Computed values

Task: estimate the r²SCAN+rVV10 result for K₂SrSnSe₄ (No. 121).
Answer: effective mass of electrons 0.38 m_e